Within r2SCAN, LuSc3Ir4 (space group Im-3m) is found to have a bulk resistivity at room temperature of 3.4 μΩ-cm.